With PBEsol, we obtain for AlAg7 in Fm-3m an average volume per atom of 16 Å³ per atom.
With EAM (force field), we obtain for Fe8Ag in I4/mmm (-1.2% biaxial strain in the (001) plane) an average volume per atom of 12 Å³ per atom.
Calculations on Ni3Ti2 in Cmcm (uniaxial strain ∥ [100]: +2%) with r2SCAN yield an average volume per atom of 13 Å³ per atom.
Calculations on Cr5CsSe8 in C2/m (pressure: 0.5 GPa) with PBEsol yield an average volume per atom of 21 Å³ per atom.